{"formula": "CuAl2", "sg": "I4/mcm", "case": "free-standing 0.99 nm thick (110) film, 9 atomic layers, both faces Al-terminated and cut 1.35 Å above the next Al layer, with 4.9 O atoms/nm² adsorbed in an ordered layer on the top face, 300 K, current along [1-1-1]", "xc": "r2SCAN", "remark": "not checked against measurements", "ballistic conductance per width [G₀/nm]": 7.56, "ballistic conductance per cross-sectional area [×10¹⁵ S/m²]": 0.592, "ratio to the bulk's ballistic conductance per area": 0.620, "ratio to the bulk's conductivity (at the same constant relaxation time)": 0.410, "ratio to the clean film's ballistic conductance (along the same crystal direction)": 0.632}
{"formula": "gas-phase reaction ScBr3 → ScBr2 + Br", "xc": "r2SCAN-D4//PBE0-D3(BJ)", "remark": "not checked against measurements", "reaction enthalpy at 298 K [kJ/mol]": 435.8}
{"formula": "a free-standing (111) film of 3 cation layers cut from polar orthorhombic (Pca21) ZrO2", "case": "polar axis c, bare", "xc": "r2SCAN+rVV10", "remark": "not checked against measurements", "energy of the crystal that it was cut from relative to the bulk monoclinic (P21/c) phase [meV per cation]": 34.8, "vacuum level at the polarization's positive face minus that at its negative face [eV]": -0.77}
{"formula": "an adlayer of SiCl on Ni/Si-terminated NiSi(010) (axes b < a < c)", "case": "1.16 nm² cell", "xc": "RPBE//rev-vdW-DF2", "remark": "not checked against measurements; lies above a mixture of thinner and denser layers in rev-vdW-DF2", "mean formation energy per adsorbate (3.5 per nm², against SiH4(g), HCl(g) and H2(g)) [eV]": -1.42, "mean formation energy per adsorbate (5.2 per nm², against SiH4(g), HCl(g) and H2(g)) [eV]": -1.40}